Computed values

compound	symmetry	system	theory	remark	E$_{form}$ [eV]
Sn$_{2}$TeSe$_{6}$	-	$\mathrm{Te_{Sn}}^{0}$ in a sheet, 27-atom simulation cell, with respect to the elemental phases	DFT-PBEsol	-	1.11
PbBiO$_{2}$F	P2$_{1}$/m	$\mathrm{V_{O}}^{0}$ (next to 1 Bi and 3 Pb), 30-atom simulation cell, with respect to the elemental phases	DFT-PBEsol	-	3.58
Sc2GeN	R-3m	neutral Ge-on-N antisite, 28-atom cell, from the pure elements	DFT-PBEsol	-	5.27
Ge5Si7	P2	neutral Ge vacancy (site 2 of 3), 48-atom cell, Ge-rich	DFT-PBEsol	doubtful	3.06
Ba$_{2}$Se$_{3}$	Cmc2$_{1}$	$\mathrm{Se_{i}}^{0}$, 30-atom simulation cell, Se-rich chemical potentials	PET-OMAD-S (machine-learned potential)	-	-0.13
AuAsTe	P$\bar{1}$	$\mathrm{Ar_{i}}^{0}$, 30-atom simulation cell, with respect to the elemental phases	DFT-PBEsol	-	2.72
V$_{2}$MoSi	P4$_{2}$/mmc	$\mathrm{v_{Mo}}^{0}$, 32-atom simulation cell, with respect to the elemental phases	DFT (LDA)	doubtful: it includes the strain energy of another functional's geometry	2.97
Ta2W2S3Se5	P3m1	neutral Se-on-S antisite (site 2 of 3), 36-atom cell, from the pure elements	DFT-HSE06	doubtful: it includes the strain energy of another functional's geometry	0.28
Ca$_{2}$Ir$_{4}$NiP$_{3}$	P$\bar{4}$m2	$\mathrm{V_{Ca}}^{0}$, 30-atom simulation cell, with respect to the elemental phases	r2SCAN+rVV10	-	3.82
ScInGaN$_{3}$	C2	$\mathrm{V_{N}}^{0}$ (site 3 of 3), 36-atom simulation cell, with respect to the elemental phases	DFT-HSE06	doubtful: it includes the strain energy of another functional's geometry	2.93
TaCrGaC	P$\bar{6}$m2	$\mathrm{Ga_{Cr}}^{0}$, 32-atom simulation cell, with respect to the elemental phases	MACE-MPA-0 (machine-learned potential)	-	1.78
Mg$_{2}$Y$_{3}$	P4/mmm	$\mathrm{Y_{i}}^{0}$, 40-atom simulation cell, Y-rich chemical potentials	DFT (LDA)	doubtful: it includes the strain energy of another functional's geometry	1.65
Ta4Nb3VC8	P2/m	neutral C interstitial, 32-atom cell, from the pure elements	PET-OMAD-S (machine-learned potential)	-	3.46
Sc4CoPd2Zn	R-3m	neutral Co vacancy, 32-atom cell, from the pure elements	BEEF-vdW	doubtful: it includes the strain energy of another functional's geometry	1.22
HfTa$_{5}$C$_{6}$	C2/m	$\mathrm{V_{C}}^{0}$ (site 1 of 2), 36-atom simulation cell, with respect to the elemental phases	SG4	doubtful: it includes the strain energy of another functional's geometry	0.70
Ba$_{2}$CdTe$_{3}$	Pnma	$\mathrm{V_{Cd}}^{0}$, 48-atom simulation cell, with respect to the elemental phases	MACE-MPA-0 (machine-learned potential)	-	1.26
PdCuSn$_{2}$	P$\bar{3}$m1	$\mathrm{Cu_{Pd}}^{0}$, 36-atom simulation cell, with respect to the elemental phases	DFT-r2SCAN	-	1.07
ordered Li$_{2}$S$_{0.5}$Se$_{0.5}$	P4/mmm	$\mathrm{V_{S}}^{0}$, 48-atom simulation cell, with respect to the elemental phases	MACE-MPA-0 (machine-learned potential)	-	4.25
ordered Pb$_{3}$SnSe$_{1.5}$Te$_{2.5}$	Amm2	$\mathrm{Pb_{i}}^{0}$, 32-atom simulation cell, with respect to the elemental phases	DFT-HSE06	doubtful: it includes the strain energy of another functional's geometry	2.36
SrMg$_{2}$In$_{9}$	P4/mmm	$\mathrm{Sr_{Mg}}^{0}$, 24-atom simulation cell, with respect to the elemental phases	DFT-r2SCAN	-	-1.15
Ti$_{2}$Ir$_{2}$Au	P4/mbm	$\mathrm{Ir_{i}}^{0}$, 30-atom simulation cell, with respect to the elemental phases	DFT-PBEsol	doubtful	2.58
LuNbN2	P63/mmc	neutral Nb vacancy, 32-atom cell, from the pure elements	DFT-r2SCAN	-	5.17
RaThN2	P63/mmc	neutral N vacancy, 32-atom cell, from the pure elements	optPBE-vdW	doubtful: it includes the strain energy of another functional's geometry	2.85
ordered CdS$_{0.5}$Te$_{0.5}$	R3m	$\mathrm{Cd_{Te}}^{0}$ (site 2 of 4), 48-atom simulation cell, with respect to the elemental phases	r2SCAN+D3(BJ)	doubtful	3.19